Calculations on the gas-phase abstraction Zn(CH3)2 + OH → Zn(CH2)(CH3) + H2O with PW6B95-D3(BJ)//ωB97X-D3(BJ) yield an enthalpy change of the reaction at 298 K of -67.7 kJ mol⁻¹.
With ωB97M(2)//PBE0-D3(BJ), we obtain for the gas-phase reaction AlH3 → AlH2 + H (remark: not checked against measurements) a reaction enthalpy Δ<sub>r</sub>H at T = 298 K of 356.1 kJ mol⁻¹.
Calculations on the gas-phase reaction Al(CH3CH(CH2)CH3)2F → AlF + CH3CH(CH3)CH2CH2CH(CH3)CH3 with RPBE//PBE0-D3(BJ) (remark: not checked against measurements) yield a reaction enthalpy Δ<sub>r</sub>H at T = 298 K of 60.4 kJ mol⁻¹.
With CCSD(T)//PBE0-D3(BJ), we obtain for the gas-phase reaction SiF3N(CH3)2 → SiF3N(CH2)(CH3) + H (remark: not checked against measurements) a reaction enthalpy Δ<sub>r</sub>H at T = 298 K of 393.4 kJ mol⁻¹.